Calculated properties

Crystal & Space group & Functional & Lowest photon energy with direct absorption coefficient α$_{dir}$ ≥ 1 μm⁻¹ [eV] & Theoretical absorption onset energy minus bandgap [eV] & Lowest photon energy with direct absorption coefficient α$_{dir}$ ≥ 10 μm⁻¹ [eV] & α$_{dir}$(589 nm) [per μm] & Maximum theoretical PV efficiency for a 0.5-micrometer-thick absorber (direct absorption only) [%] \\
\hline
CsICl$_6$ & No. 15 & r2SCAN shifted to the HSE06 gap+SOC & 2.81 & 0.13 & 2.84 & 0.00 & 6.6 \\
C$_8$H$_8$ClNO$_6$ & No. 2 & r2SCAN+rVV10 shifted to the HSE06 gap & 4.01 & 0.46 & 4.04 & 0.00 & 0.0 \\
C13H12ClNO2 & P-1 & r2SCAN+rVV10 shifted to the HSE06 gap & 3.81 & 0.04 & 3.97 & 0.00 & 0.2 \\
ordered NaI$_{0.8}$Br$_{0.2}$ & No. 139 & r2SCAN+rVV10 shifted to the HSE06 gap & 4.81 & 0.04 & 5.80 & 0.00 & 0.0 \\
C$_{26}$H$_{22}$N$_4$O$_2$ & No. 2 & r2SCAN+rVV10 shifted to the HSE06 gap & 2.85 & 0.01 & 4.44 & 0.00 & 2.7 \\
BiCd$_2$O$_2$(PO$_4$) & No. 36 & r2SCAN shifted to the HSE06 gap & 4.21 & 0.03 & 5.31 & 0.00 & 0.0 \\
NiV$_2$O$_6$·4H$_2$O & No. 15 & r2SCAN+U shifted to the HSE06 gap & 4.01 & 0.01 & 4.57 & 0.00 & 0.0 \\
MnAsO$_4$ & No. 14 & r2SCAN+U shifted to the HSE06 gap & 3.01 & 0.13 & 3.78 & 0.00 & 4.2 \\
PbRe$_2$O$_8$ & No. 157 & r2SCAN shifted to the HSE06 gap & 5.05 & 0.00 & 5.15 & 0.00 & 0.0 \\
MgGa$_2$O$_4$ & No. 8 & r2SCAN shifted to the HSE06 gap & 4.65 & 0.19 & 5.56 & 0.00 & 0.0 \\
KBiCd2F8 & Pmmm & r2SCAN shifted to the HSE06 gap & 5.86 & 0.30 & 6.17 & 0.00 & 0.0 \\
Rb$_5$AsS$_4$Cl$_2$ & No. 38 & r2SCAN+rVV10 shifted to the HSE06 gap & 3.85 & 0.48 & 4.34 & 0.00 & 0.5 \\